Computed values

## Sb₄Te₅Se [R3̄m, #166]
r2SCAN+rVV10 results
bulk modulus K: 31 GPa

## VTh₂N₃ [Immm, #71]
r²SCAN results
bulk modulus K: 199 GPa

## Sr2AgInP2H2 [P-4m2]
r²SCAN results
bulk modulus K: 50 GPa

## Nb₅Ta₂Hf [P4/mmm, #123]
r²SCAN results
bulk modulus K: 165 GPa

## LiMnF3 [Pnma]
r2SCAN+U results
bulk modulus K: 72 GPa

## SnCaTe₂ [P4/nmm, #129]
r2SCAN+rVV10 results
bulk modulus K: 44 GPa

## WMoSeS3 [P3m1]
r2SCAN+rVV10 results
bulk modulus K: 57 GPa

## Ta₂Ti₂O₉ [Cmcm, #63]
r²SCAN results
bulk modulus K: 138 GPa